Computed values

| Crystal | Space group | Theory | Net magnetic moment [μB per atom] |
|---|---|---|---|
| Si4B3O11N | P-6 | DFT-r2SCAN | 0.00 |
| Cd2Cs2MgTe4 | #62 | r²SCAN+rVV10 | 0.00 |
| AlAs4CdGaSi | #7 | r²SCANh | 0.00 |
| layered alpha-AlLiO2 | - | DFT-r2SCAN | 0.00 |